Simulation summary

At the r2SCAN meta-GGA level, MnNi₃Zn₂ [P4/mmm, no. 123] shows a magnetic moment of 0.86 μB per atom.

According to r2SCAN meta-GGA, Sc6PtGe2Se3 [C2/m] has a magnetic moment of 0.04 μB per atom.

At the r2SCAN meta-GGA level, Be2AmSi2O7 [Pmn21] shows a magnetic moment of 0.58 μB per atom.

At the r2SCAN meta-GGA level, Y₄PdIn₃ [P4/mmm, no. 123] shows a magnetic moment of 0.00 μB per atom.

According to r2SCAN+U, CaMg4V3O12 [Cc] has a magnetic moment of 0.05 μB per atom.

According to r2SCAN meta-GGA, Ti₆Ni₅Zn [C2/m, no. 12] has a magnetic moment of 0.27 μB per atom.

According to r2SCAN meta-GGA, CoNiCuSi [F-43m] has a magnetic moment of 0.00 μB per atom.

At the r2SCAN meta-GGA level, Ti₄TaNb₂ [P1̄, no. 2] shows a magnetic moment of 0.00 μB per atom.

According to r2SCAN+rVV10, Y₆AlBi₂ [P6̄2m, no. 189] has a magnetic moment of 0.66 μB per atom.

According to r2SCAN meta-GGA, Ba₈Ag₂P [C2/m, no. 12] has a magnetic moment of 0.00 μB per atom.

According to r2SCAN meta-GGA, SrVMnP₂ [I4̄m2, no. 119] has a magnetic moment of 0.40 μB per atom.

According to r2SCAN+rVV10, Tl₂PbTcCl₈ [P1̄, no. 2] has a magnetic moment of 0.00 μB per atom.

According to r2SCAN+rVV10, MnN4H8Cl2 [C2/m] has a magnetic moment of 0.00 μB per atom.

According to r2SCAN meta-GGA, Tl₂Ca₂RuO₆ [C2/m, no. 12] has a magnetic moment of 0.18 μB per atom.

At the r2SCAN+U level, Na₂TlPuCl₈ [P2/m, no. 10] shows a magnetic moment of 0.00 μB per atom.

According to r2SCAN meta-GGA, Fe₃Pd₂ [P4/mmm, no. 123] has a magnetic moment of 1.96 μB per atom.

According to r2SCAN+U, CrZrO₄ [P1, no. 1] has a magnetic moment of 0.33 μB per atom.

At the r2SCAN+rVV10 level, Rb₃HgNp₃S₈ [C2/m, no. 12] shows a magnetic moment of 0.00 μB per atom.

At the r2SCAN meta-GGA level, ordered Ba₀.₅Sr₀.₅RuO₄ [R3̄, no. 148] shows a magnetic moment of 0.00 μB per atom.

At the r2SCAN meta-GGA level, Ba₂CuTeO₆ [C2/m, no. 12] shows a magnetic moment of 0.00 μB per atom.

According to r2SCAN meta-GGA, Cr3FeRh12 [P4/mmm] has a magnetic moment of 0.10 μB per atom.

According to r2SCAN+U, chlorothionite K₂Cu(SO₄)Cl₂ has a magnetic moment of 0.10 μB per atom.

At the r2SCAN meta-GGA level, LiNiU2S5 [Cmc21] shows a magnetic moment of 0.00 μB per atom.

According to r2SCAN+U+rVV10, VCl₂·2H₂O [C2/m, no. 12] has a magnetic moment of 0.00 μB per atom.